DFT results

## Mo (110), bare, reaction C2H5S* → C2H4 + SH* at a full inhibitor layer of diethyl sulfide (bound by Et2S → C2H5S* + C2H5*; 2.6 per nm²), A = 1.54 nm² per cell
r2SCAN+rVV10 results
remark: this method missed its lab check on layers' densities and losses; a higher saddle may lie on the way; the reference surface relaxed to a lower form; the saddle may be that of another motion
activation barrier: 1.46 eV

## the gas-phase reaction Pt(MeCp)Me3 + NH3 → PtMe3(NH2) + MeCpH
transition-state theory on ωB97M-V//PBE0-D3(BJ) results
remark: not checked against measurements; the saddle lies below the separated products; the barrier from the reactants' complex may be much higher
log10 of the rate per molecule in s⁻¹ under 100 Pa of the co-reactant (200 °C): -12.1
log10 of the rate per molecule in s⁻¹ under 100 Pa of the co-reactant (300 °C): -9.6
log10 of the rate per molecule in s⁻¹ under 100 Pa of the co-reactant (400 °C): -7.9

## near-interfacial (V_O + N) defect in the a-Al₂O₃/bixbyite In₂O₃(001) heterostructure, 7.3 Å inside the bixbyite In₂O₃ layer, measured from interface 1
HISS results
remark: one site in one model; the same calculation in HSE06 missed its lab check
transition level above valence band of bixbyite In2O3 (+2/0): 2.07 eV
transition level above valence band of bixbyite In2O3 (0/-1): 2.54 eV

## a free-standing (110) film of 8 cation layers cut from polar orthorhombic (Pca21) Hf0.5Zr0.5O2, polar axis c, Hf and Zr in alternate planes, with 5 H2O taken up on each face per 37 Å² cell
r2SCAN+rVV10 results
remark: not checked against measurements
mean bond length of O bound to 3 cations (at the surface): 2.09 Å
mean Bader charge of O bound to 3 cations (at the surface): -1.31 e
mean bond length of OH bound to 1 cation (at the surface): 2.12 Å
mean Bader charge of OH bound to 1 cation (at the surface): -0.69 e
mean bond length of OH bound to 2 cations (at the surface): 2.19 Å
mean Bader charge of OH bound to 2 cations (at the surface): -0.70 e

## diamond-cubic germanium, interstitial vanadium atom, M_tot = 3 μ_B at q = +2, M_tot = 4 μ_B at q = +1
HISS results
remark: this method missed its lab check
transition level above valence band (+2/+1): 0.47 eV
transition level below conduction band (+2/+1): 0.60 eV

## cyclo[CH(SiH)CHCHCHCH]* on Ru/Si-terminated CsCl-type RuSi(110)
rev-vdW-DF2 results
shortest bond from adsorbate Si to surface Ru: 2.45 Å
shortest bond from adsorbate Si to surface Si: 2.59 Å
shortest bond from adsorbate C to surface Ru: 2.28 Å
Si-H bond length within the adsorbate: 1.50 Å
Si-C bond length within the adsorbate: 1.98 Å
longest C-C bond length within the adsorbate: 1.52 Å

## (101) surface of α-cristobalite SiO₂ with a single-silanol density of 4.9 nm⁻², S atom (in HHfI2S; bonded to H and Hf; accepting an H bond from O) of the adsorbed product of the step O-HfI3* + H2S → O-HfI2(SH)* + HI (earlier: HfI4 binds at O-H and loses I as HI), coverage = 0.61/nm2
HSE06 ΔSCF on r2SCAN+rVV10 geometries results
remark: not checked against measurements; the product may have lower forms
core-level S 2p3/2 binding-energy shift (relative to S bonded to 2 H in gaseous H2S): -2.26 eV

## gas-phase dissociation IrCp(CO)(CNMe)⁻ → Ir(CO)(CNMe)⁻ + Cp, CNMe: methyl isocyanide
ωB97M-V//ωB97X-D3(BJ) results
remark: not checked against measurements; far from the other functionals; the ion is at best metastable; a dipole-bound anion wouldn't show in this basis
dissociation energy at 0 K: 2.53 eV

## Ca-Ti co-doped wurtzite Al₀.₆₇Sc₀.₃₃N with 2.08% Ca and 2.08% Ti on the cation sites, stress-free, Al₃₀Sc₁₆TiCaN₄₈ SQS supercell, one configuration
r2SCAN+rVV10 results
longitudinal sound speed along c at open circuit: 8.65 km/s

## tmm adsorbed on Si-terminated tetragonal WSi2(112), tmm: trimethylenemethane
optB88-vdW//rev-vdW-DF2 results
remark: the same calculation in rev-vdW-DF2 missed its lab check
formation energy (against CH4(g) and H2(g)): 2.54 eV

## gaseous NiBr2⁻, doublet, anion of: nickel dibromide
ωB97X-D3(BJ) results
zero-point energy: 0.041 eV

## zinc-blende GeSi [F-43m], In on Si's site
hybrid DFT (HSE06) results
remark: may be too deep; not checked against measurements
transition level above valence band (0/-1): 0.22 eV
transition level below conduction band (0/-1): 0.87 eV